Calculated properties

N_O in amorphous Ga-Zn oxide (Ga:Zn = 1:1), net charge -1, nitride (N³⁻) state, N–Ga = 1.85/1.85 Å, N–Zn = 2.01/2.04 Å | r2SCAN (remark: a learned potential made the glass) | ω_max of the defect (harmonic, host fixed): 841 cm-1 | net Bader charge of that nitrogen atom: -1.62 e
F on O's site in amorphous Ga-Zn oxide (Ga:Zn = 2:1), charge +1, as a fluoride ion, with F bonded to Ga at 1.91 Å, Ga at 1.91 Å | r2SCAN (remark: a learned potential made the glass) | ω_max of the defect (harmonic, host fixed): 464 cm-1 | net Bader charge of that fluorine atom: -0.77 e